Within r²SCAN+rVV10, orthorhombic RbKS (space group Pnma, #62) is found to have a V/N of 31.6 Å^3/atom.
Within r²SCAN+U, monoclinic CaV3O6 (space group C2, #5) is found to have a theoretical Eg of 0.39 eV.
cubic Mn3GeC (space group Pm-3m, #221) was studied in r2SCAN, where its modulus of rigidity (G) equals 62 GPa and its elastic modulus equals 154 GPa.
Within r2SCAN, rhombohedral W6Fe7 (space group R-3m, #166) is found to have a bulk modulus B0 of 218 GPa.
an orthorhombic Y3Ni3Ga8(100) slab (space group Immm, #71) (spin-paired calculation) was studied in PBEsol, where its E_vac − EF equals 4.07 eV.
Within r2SCAN, a hexagonal Y2NiOs3(0001) slab (space group P63/mmc, #194) (spin-paired calculation) is found to have an E_vac − EF of 2.46 eV.
Within r2SCAN, a cubic Co3InC(310) slab (space group Pm-3m, #221) is found to have a surface energy σ of 2.00 J/m².
Within HSE06, VO2 (space group P-1) (remark: the magnetic order is undecided) is found to have a net magnetization of 0.33 μB per atom.
The (001) surface of orthorhombic SiP (space group Cmc21) was studied in r²SCAN+rVV10, where its surface energy σ equals 0.14 J/m².
orthorhombic Pr2CoC (space group Immm, #71) was studied in r2SCAN (remark: 4f moments left out), where its net magnetization equals 0.00 μB per atom.
Within r2SCAN, orthoferrite TbFeO3 is found to have a modulus of rigidity (G) of 88 GPa and an elastic modulus of 230 GPa.
a tetragonal CaRhBi2(102) slab (space group P4/nmm, #129) was studied in r2SCAN, where its E_vac − EF equals 3.98 eV.